Calculated properties

Task: estimate the DFT (r2SCAN) result for Rh3Sn (space group I4/mmm).
Answer: EFG V_zz (Sn) -1.89 ×10²¹ V/m² and η_Q(Sn) 0.00